DFT results

Calculations on a CuInP2S6-type monolayer of CuInP2Se6 (at +1% biaxial strain, uniform polarization reversal at fixed lattice, starting with the dipole pointing up, s is the path length over all atoms) with r²SCAN+rVV10 (remark: not checked against measurements) yield an electrostatic potential offset of the upper vacuum from the lower vacuum at path coordinate s = 0.24 Å of 0.35 V, an electrostatic potential offset of the upper vacuum from the lower vacuum at path coordinate s = 0.48 Å of 0.31 V, an electrostatic potential offset of the upper vacuum from the lower vacuum at path coordinate s = 0.73 Å of 0.24 V, an electrostatic potential offset of the upper vacuum from the lower vacuum at path coordinate s = 1.01 Å of 0.15 V, an electrostatic potential offset of the upper vacuum from the lower vacuum at path coordinate s = 1.25 Å of 0.07 V and an electrostatic potential offset of the upper vacuum from the lower vacuum at path coordinate s = 1.51 Å of 0.00 V.